First-principles data

1. O in place of one Al atom 2.3 Å below the Al-terminated θ-CuAl2(001) surface, O relaxes off the site: rev-vdW-DF2 (remark: metastable, as the impurity lies lower away from the site) z(O) − z(top atoms of clean surface) -3.73 Å, O off-centering distance 1.95 Å, distance between O and the closest Al atom 1.81 Å, O Bader charge -1.73 e, largest shift in a host atom's position 0.42 Å
2. substitutional O on one Al site 1.1 Å below the Al-terminated Al3Ta(110) surface, optimized geometry has O off its nominal site: rev-vdW-DF2 (remark: metastable, as a structure with a displaced host atom lies lower) z(O) − z(top atoms of clean surface) 0.12 Å, O off-centering distance 1.65 Å, distance between O and the closest Al atom 1.86 Å, distance between O and the closest Ta atom 2.10 Å, O Bader charge -1.54 e, largest shift in a host atom's position 0.32 Å
3. oxygen interstitial in the subsurface region of Pd(100), 1.6 × 10¹⁴ O atoms/cm², most stable position down to a depth of 2.15 Å: rev-vdW-DF2 z(O) − z(top atoms of clean surface) -0.44 Å, distance between O and the closest Pd atom 1.96 Å, O Bader charge -0.71 e
4. transition state for O penetration into the Rh(111) surface, between the most favorable on-surface site and the most favorable site in the first 2.15 Å below the surface, 1.8 O atoms/nm²: rev-vdW-DF2 z(O) − z(top atoms of clean surface) -0.81 Å, distance between O and the closest Rh atom 1.87 Å, O Bader charge -0.80 e
5. O in place of one Ti atom 5.1 Å below the Si/Ti-terminated TiSi(210) surface, axes b < c < a, O relaxes off the site: rev-vdW-DF2 z(O) − z(top atoms of clean surface) -3.96 Å, O off-centering distance 1.73 Å, distance between O and the closest Si atom 1.82 Å, distance between O and the closest Ti atom 2.04 Å, O Bader charge -1.41 e, largest shift in a host atom's position 0.20 Å
6. one oxygen atom incorporated on the rhodium sublattice of RhAl at 0.2 Å below the Al/Rh-terminated (110) face, optimized geometry has O off its nominal site: rev-vdW-DF2 (remark: metastable, as the impurity lies lower away from the site) z(O) − z(top atoms of clean surface) 0.03 Å, O off-centering distance 1.20 Å, distance between O and the closest Al atom 1.97 Å, distance between O and the closest Rh atom 2.16 Å, O Bader charge -1.54 e, largest shift in a host atom's position 0.34 Å
7. Ni/Si-terminated NiSi(111) with one Si atom in the outermost plane replaced by O, indexed with b < a < c, O off-site after relaxation: rev-vdW-DF2 z(O) − z(top atoms of clean surface) 0.57 Å, O off-centering distance 2.26 Å, distance between O and the closest Si atom 1.62 Å, distance between O and the closest Ni atom 1.86 Å, O Bader charge -1.30 e, largest shift in a host atom's position 0.62 Å
8. O in place of one Si atom 1.9 Å below the Co/Si-terminated CoSi2(110) surface, O relaxes off the site: rev-vdW-DF2 (remark: metastable, as the impurity lies lower away from the site) z(O) − z(top atoms of clean surface) -0.04 Å, O off-centering distance 2.10 Å, distance between O and the closest Si atom 1.68 Å, distance between O and the closest Co atom 1.87 Å, O Bader charge -1.29 e, largest shift in a host atom's position 1.15 Å
9. subsurface interstitial O under the ferromagnetic Co(0001) surface, O areal density 2.1 nm⁻², energetically preferred site between 2.15 and 4.3 Å deep: rev-vdW-DF2 z(O) − z(top atoms of clean surface) -2.90 Å, distance between O and the closest Co atom 1.90 Å, O Bader charge -1.06 e, change in the slab's magnetic moment 0.5 μB
10. interstitial O in the subsurface of Si-terminated tetragonal WSi2(112), least strongly bound atom of the O adlayer (9.7 nm⁻², 8 per cell), lowest-energy site at a depth of 2.15 to 4.3 Å, other adatoms remaining on the surface: rev-vdW-DF2 (remark: the layer reconstructs the surface, and other reconstructions may be lower) z(O) − z(top atoms of clean surface) -4.07 Å, distance between O and the closest Si atom 1.71 Å, distance between O and the closest W atom 2.03 Å, nearest-neighbor O–O distance between this atom and the rest of the layer 4.83 Å, O Bader charge -1.63 e
11. subsurface O_i in Mo3Si(110) (Si termination), least tightly bound of 3 adsorbed O per cell (4.4 per nm²), incorporated at its most favorable site up to 2.15 Å into the slab, with the others kept on the surface: rev-vdW-DF2 (remark: a host atom moved far off its site) z(O) − z(top atoms of clean surface) -0.41 Å, distance between O and the closest Si atom 1.77 Å, distance between O and the closest Mo atom 2.10 Å, nearest-neighbor O–O distance between this atom and the rest of the layer 2.55 Å, O Bader charge -1.37 e
12. subsurface O_i beneath Al/Sc-terminated Al3Sc(111), least strongly bound atom of the O adlayer (4.6 nm⁻², 4 per cell), lowest-energy site at a depth of 2.15 to 4.3 Å, other adatoms remaining on the surface: rev-vdW-DF2 z(O) − z(top atoms of clean surface) -3.15 Å, distance between O and the closest Al atom 1.86 Å, distance between O and the closest Sc atom 2.13 Å, nearest-neighbor O–O distance between this atom and the rest of the layer 5.01 Å, O Bader charge -1.79 e
13. subsurface O_i in RuAl(100) (Al termination), O areal density 1.4 nm⁻², energetically preferred site between 2.15 and 4.3 Å deep: rev-vdW-DF2 z(O) − z(top atoms of clean surface) -2.75 Å, distance between O and the closest Al atom 1.82 Å, distance between O and the closest Ru atom 2.18 Å, O Bader charge -1.40 e
14. substitutional O on one Si site 5.1 Å below the Si-terminated PtSi(011) surface, indexed with b < a < c, O off-site after relaxation: rev-vdW-DF2 z(O) − z(top atoms of clean surface) -4.18 Å, O off-centering distance 1.26 Å, distance between O and the closest Si atom 1.67 Å, O Bader charge -1.23 e, largest shift in a host atom's position 0.22 Å
15. oxygen interstitial in the subsurface region of Cu(111), least tightly bound of 3 adsorbed O per cell (5.9 per nm²), incorporated at its most favorable site up to 2.15 Å into the slab, with the others kept on the surface: rev-vdW-DF2 (remark: a host atom moved far off its site) z(O) − z(top atoms of clean surface) -0.63 Å, distance between O and the closest Cu atom 1.96 Å, nearest-neighbor O–O distance between this atom and the rest of the layer 2.80 Å, O Bader charge -1.02 e
16. one O dopant at a first-layer Ru lattice site of the Ru(0001) slab, optimized geometry has O off its nominal site: rev-vdW-DF2 z(O) − z(top atoms of clean surface) 1.15 Å, O off-centering distance 2.12 Å, distance between O and the closest Ru atom 1.90 Å, O Bader charge -0.79 e, largest shift in a host atom's position 0.10 Å